First-principles data

Calculations on the intermediate in the aqueous oxidation of the Si-H bond of Si(OSiH3)2(SiH3)-H (a cluster model of silicon's native oxide) by H2SO5 (3 further explicit waters, etchant at 1 mol/L, its parts already together, multistep oxidation; at this point: adduct) with ωB97M-V/SMD//B3LYP-D4 (remark: a structure keeps a stray imaginary mode) yield a Wiberg bond index (WBI) for the Si-H bond to the departing group of 0.88, an IAO atomic charge at the Si centre of 1.17 e and an IAO charge on the leaving H of -0.18 e.
Calculations on a surface Ti atom (bonded to 9 Ti, and to Cl and W of the adsorbate; 0.1 Å above the adsorbate-free surface's top heavy atom; one of 2 alike) beside the adsorbed product of the step WCl5 → WCl4* + Cl* on adsorbate-free Ti(0001) (coverage = 0.84/nm2) with r2SCAN ΔSCF on r2SCAN+rVV10 geometries (remark: its lab check passed, but had no case like this; the product may have lower forms) yield a Ti 2p3/2 binding energy (referenced to the Fermi level, calibrated to one measured line) of 453.69 eV, a XPS chemical shift of Ti 2p3/2 from the substrate component of -0.03 eV, a Ti 2p3/2 XPS shift due to initial-state effects, measured from the substrate's own peak of 0.08 eV and a relaxation contribution to the Ti 2p3/2 chemical shift with respect to the substrate peak of -0.11 eV.
With ωB97M-V/C-PCM//B3LYP-D4, we obtain for the Cl2-induced oxidation in water of the Si–Ge linkage in a SiH2(GeH3)–GeH3 cluster representing SiGe (etchant conc. 1 M, single-step oxidation, 3 added explicit H₂O) (remark: this method missed its lab check; the change with temperature is unreliable; ωB97M-V's barriers for Ge and SiGe are far above those from measured etch rates) a log10 of the Eyring rate constant per bond (s⁻¹) at 80 °C and 1 M etchant of -8.0.
Calculations on gaseous Ge(NH2)3 (name: triamidogermanium) with binary-encounter-Bethe (BEB) theory on G0W0 levels//ωB97X-D3(BJ) (remark: this method missed its lab check) yield a peak value of the total electron ionisation cross-section Q_ion of 12.4 Å².
With RPBE//r2SCAN+rVV10, we obtain for the removal of one surface atom as CH(g) on H-terminated diamond(111) with one H per top C atom (A = 0.88 nm² per surface cell) (remark: not checked against measurements; an upper bound) a lowest-energy removal cost among the sites examined, any ligands taken off the surface of 10.68 eV.
With r2SCAN with half a core hole, we obtain for an O atom (of a hydroxyl; neighbours Zn at 2.01 Å (which has 4 O), Ga at 2.04 Å (5 O), Zn at 2.23 Å (5 O); H at 0.987 Å; 0.99 Å from the defect) at interstitial H (charge +1; as a hydroxyl; nearest metals In at 2.5 Å, Zn at 2.5 Å, Zn at 2.5 Å, Ga at 2.7 Å and Ga at 3.0 Å) in amorphous In-Ga-Zn oxide (In:Ga:Zn = 3:1:2) (1 eV broadening, energy scale calibrated to ZnO's measured peak) (remark: not checked against measurements; a learned potential made the glass) a σ_peak (O K-edge absorption, 1st of 3 peaks) of 1.02 Mb, a σ_peak (O K-edge, 2nd of 3 peaks) of 1.06 Mb and an O K-edge NEXAFS cross section at the 3rd of 3 maxima of 1.27 Mb.
With r²SCAN, we obtain for an O vacancy with added H near the interface of amorphous Al2O3 on ZnO(11-20) (depth in ZnO = 0.5 Å, relative to interface 1) (remark: one site in one model; the passivant doesn't stay bonded at the defect; its depth differs with its charge; not checked against measurements) a passivation reaction energy relative to H2 molecules, with the Fermi level at ZnO midgap (negative if exothermic) of -1.32 eV.
With HSE06, we obtain for Na on the Zn site in MgZn3Se4 (P-43m, No. 215) (ordered alloy) (remark: a lower state may be missing; a charge may not be stable; not checked against measurements) a zero-phonon energy for electron capture at a centre of charge 0 of 2.44 eV, a Franck–Condon relaxation energy on electron trapping by the 0 charge state of 0.35 eV, a mean phonon energy ħω for electron capture at q = 0 of 24 meV, a Huang–Rhys factor (lower bound) for electron capture in the 0 charge state of 15.0, a classical electron capture barrier for charge state 0 of 3.06 eV and a peak photon energy emitted if electron capture by the 0 charge state is radiative of 2.08 eV.
With rev-vdW-DF2, we obtain for adsorbed Si2Cl6 on the Si-terminated (10-12) surface of TaSi2 at a preadsorbed Si coverage of 11.8 atoms nm⁻² (lateral cell area: 1.53 nm²) a longest Cl-Si bond length in the adsorbate of 2.06 Å and a d(Si–Si) in the adsorbate of 2.37 Å.
Calculations on the sublimation Cd2(C7H14NS2)4(s) → Cd2(C7H14NS2)4(g) (C7H14NS2 has SMILES CC(C)N(C(=S)[S-])C(C)C) (molecular crystal, space group P21/c, Z = 2 in the primitive cell) with r2SCAN-D4//rev-vdW-DF2 (remark: the same calculation in rev-vdW-DF2 missed its lab check on differences between like compounds) yield a sublimation energy at 0 K without ZPE of 236.6 kJ/mol, an enthalpy of sublimation at 298 K of 233.6 kJ/mol and a static sublimation energy (D4 dispersion term only) of 146.0 kJ/mol.
With r2SCAN-D4/SMD//B3LYP-D4, we obtain for the Ge-Ge bond oxidation of Ge(GeH3)3-GeH3 (germanium cluster model) by H2O2 with F⁻ in aqueous solution (microsolvated by 3 additional waters, 1 M etchant with its components preassociated, oxidation in a single step) (remark: this method missed its lab check; ωB97M-V's barriers for Ge and SiGe are far above those from measured etch rates) a Gibbs free energy barrier at 25 °C (largest rise from the reactants or any preceding minimum) of 121.8 kJ/mol and a log10 of the per-bond transition state theory rate in s⁻¹ at 25 °C with 1 M preformed etchant complex of -8.5.
With RPBE on r2SCAN+rVV10 geometries, we obtain for one Sc atom on suspended single-layer 1T-TiS2 with a closest-spaced pair of V_S, one per face (remark: not checked against measurements; the empty opening is metastable; assumes that the spin changes freely) a ΔE‡ for passage through the sheet, relative to the landing site of 1.07 eV.
Calculations on P on Ge's site next to Sb on Ge's site in diamond-cubic Ge (Fd-3m) (at the measured lattice, charge 0, C3v symmetry, atom: the defect's P, with 3 Ge as neighbours) with r²SCAN yield a highest single-atom vibrational wavenumber with all other atoms frozen of 338 cm⁻¹, an Einstein wavenumber along the intermediate principal axis (all other atoms fixed) of 338 cm⁻¹ and a ν̃_E (softest axis, all other atoms fixed) of 165 cm⁻¹.
With r2SCAN ΔSCF on HSE06 geometries, we obtain for an O atom (bonded to 4 Ga at 1.85 to 2.17 Å; 5.0 Å from the defect's centre; 3.4 Å into the β-Ga2O3 from the interface) at an O vacancy (charge 0; 3.1 Å into the β-Ga2O3 from the interface) in a stack of amorphous Al2O3 film on a β-Ga2O3(-201) substrate (remark: atoms' shifts narrowly missed their lab check; one small model of the interface; the glass has partly ordered) a core-level O 1s binding-energy shift relative to the mean line inside the β-Ga2O3 without the defect of 0.04 eV.
With PBEsol on rescaled r2SCAN geometries, we obtain for helium trapped by the titanium vacancy in Ti2AlC (P6_3/mmc, No. 194) (He next to 3 Ti, one Al atom moved from its own site to a site of Ti, including the vacancy's formation, He taken from He gas, removed Ti referred to the pure element) (remark: not checked against measurements) an energy of solution ΔE_sol (ZPE not included) of 5.06 eV and a dissolution energy with r2SCAN zero-point correction of 5.11 eV.
Calculations on a B–B defect pair (B_Mg–B_Mg) in rock-salt MgO (charge -1, C2v symmetry, local vibrational mode: the 3rd highest of 5, shared by the defect's B and B) with r²SCAN yield a fractional contribution to the mode's kinetic energy from the defect's other boron atom of 0.30, a mode kinetic energy fraction on one of the two defect B atoms of 0.27, a KE(O)/KE(mode) for O at 1.45 Å from defect B (higher ratio of 2 such atoms) of 0.15, a proportion of the vibrational mode's kinetic energy carried by an O neighbour 1.45 Å away from the B of the defect (lesser share of 2 such neighbours) of 0.13, a KE(O)/KE(mode) for O at 1.51 Å from defect B (higher ratio of 2 such atoms) of 0.04 and a proportion of the vibrational mode's kinetic energy carried by an O neighbour 1.51 Å away from the B of the defect (lesser share of 2 such neighbours) of 0.04.
With optB88-vdW//rev-vdW-DF2, we obtain for the reaction H2O* → OH* + H* on Rh(211) precovered with 1.7 (Cp) per nm² (1.78 nm² cell) (remark: not checked against measurements; the search may have missed a lower arrangement of the layer) a surface reaction energy ΔE, each adsorbate in its own cell of -0.50 eV.
With PBEsol, we obtain for a single adsorbed iridium atom on (111)-oriented silver strained 3% in biaxial tension (remark: the same calculation in r2SCAN+rVV10 missed its lab check on metal adatoms; functionals disagree on its spin) an adatom adsorption energy, E_ads = E(slab+atom) − E(slab) − E(atom) of -3.975 eV.
Calculations on an O atom (neighbours Ga at 1.91 Å (which has 4 O), Zn at 2.03 Å (4 O), In at 2.11 Å (4 O), In at 2.22 Å (5 O); 2.43 Å from the defect) at an O vacancy (charge +2; the missing O was bonded to 2 In, 1 Ga and 1 Zn; nearest metals In at 2.0 Å, Zn at 2.3 Å, Ga at 2.3 Å, In at 2.7 Å and In at 3.4 Å) in a-In–Ga–Zn–O with cation ratio In:Ga:Zn = 4:2:3 (smeared by 1 eV, energy axis anchored to the peak position measured for ZnO) with r2SCAN with half a core hole (remark: not checked against measurements; a learned potential made the glass; the structure isn't a minimum in HSE06) yield a σ_peak (O K-edge absorption, 1st of 2 peaks) of 1.10 Mb and a σ_peak (O K-edge, 2nd of 2 peaks) of 0.68 Mb.
With HSE06 ΔSCF, we obtain for an N atom (bonded to 2 Si at 1.74 to 1.75 Å and 1 Ga at 1.96 Å; 0.0 Å from the defect's centre; 1.3 Å into the amorphous Si3N4 from the interface at the metal face (0001) of Al0.25Ga0.75N) at an N dangling bond (backed by two Si and one Ga) (charge 0; spin moment 1 μB; 1.3 Å into the amorphous Si3N4 from the interface at the metal face (0001) of Al0.25Ga0.75N) in a stack of Si3N4/Al0.25Ga0.75N (polar faces) (remark: atoms' shifts narrowly missed their lab check; one small model of the interface; the mean of any spin-split line; the carrier is trapped on other atoms nearby) a XPS binding-energy shift of N 1s from the same atom's defect-free value of -1.80 eV.
With r²SCAN, we obtain for Si-site Au impurity at the 90-degree Shockley partial dislocation in Si (Fd-3m, No. 227) (Burgers vector 1/6⟨112⟩, line along ⟨110⟩, glide plane (111), core structure: glide set, with the single-period reconstruction, one defect per 15.4 Å of line) a shortest interatomic distance to Au at the core in charge state 0 of 2.39 Å, a Löwdin charge on Au at the dislocation core in charge state 0 of 0.69 e, a m_Hirshfeld(Au) at the dislocation core, q = 0 of 0.15 μ_B, a distance from the dislocation core center to the most stable site, q = 0 of 1.2 Å and an excess Voronoi volume of its most stable site in the clean dislocation core, for charge state 0 of -1.2 %.
Calculations on CH3CNCH2 adsorbed on Al/Cu-terminated θ-CuAl2(101) with r2SCAN+rVV10//rev-vdW-DF2 (remark: the same calculation in rev-vdW-DF2 missed its lab check) yield a formation energy referenced to gas-phase CH4, NH3 and H2 of 3.46 eV.
Calculations on the metathesis reaction MoH(O)2Br + AlH3 → MoH2(O)2 + AlH2Br in the gas phase with ωB97X-D3(BJ) yield a distance between the newly bonded Mo and H atoms in the first product of 1.72 Å, a Mayer bond order (MBO) of the newly formed Mo–H bond in the first product of 0.94, a net atomic charge of Mo in the first product by Hirshfeld partitioning of 0.86 e, a r(Al–Br) for the bond formed in the second product of 2.25 Å, a MBO(Al–Br) for the new bond in the second product of 1.18 and a Hirshfeld (stockholder) charge on the second product's Al atom of 0.49 e.
With r²SCAN, we obtain for P on the S site in zinc-blende ZnS (F-43m, No. 216) (defect charge +3, C1 point symmetry) (remark: the defect has a further local mode, which wasn't calculated; the cell may be too small) a mean P–S distance over 2 neighbors of the defect P atom in a 64-site cell with one k-point of 2.180 Å and a total spin moment m_spin of 0 μ_B.